Computed values

CF5NS2 (P-1), (100) plane strained biaxially by -1% by TASK => calculated E_gap 4.38 eV
Ge2MnSe4 (C2/m), spin spiral with a rotation angle of 120° by optB86b-vdW (remark: doubtful) => energy relative to the ferromagnetically initialized state 17.50 meV per Mn atom
InSiO3 (P-31m), lattice fixed to that of InGeO3 by mTASK => directional harmonic mean hole mass ⟨1/m_h*⟩⁻¹ 1.085 m_e
ZrV2Te4 (C2/m) by r²SCAN (remark: not the ground state) => mean density of states in a window of roughly ±0.2 eV centred on E_F 0.537 states/eV per atom, spin polarization near the Fermi level 24.25 %, largest on-site spin moment 2.275 μB
SrAuO2 (R-3m) by r²SCAN => θ_D from elastic constants 177.3 K
Pb3S2Se (C2/c) by HSE => calculated minimum direct energy gap 0.743 eV
FeCo4Cu3 (Pmmm) by PBEsol+SOC => magnetization M 1.14 μB per atom
Ga3AlNP3 (Amm2) by SevenNet-0 (machine-learned potential) => min. optical phonon freq. at Γ (imag. as negative) 76.44 cm-1
SrCdYTaO6 (F-43m), lattice fixed to that of SrMgYTaO6 by r²SCAN (remark: doubtful) => directional harmonic mean hole mass ⟨1/m_h*⟩⁻¹ 0.571 m_e
In3Al2As2Sb3 (R3m) by vdW-DF-C09 (remark: doubtful: it includes the strain energy of another functional's geometry) => formation energy from the elements -0.11 eV per atom
Bi2OS2 (P21/c) by r²SCAN => formation energy from the elements -0.69 eV per atom
Cs2GeClBr3 (Immm) by PET-OMAD-S (machine-learned potential) => formation energy from the elements -1.47 eV per atom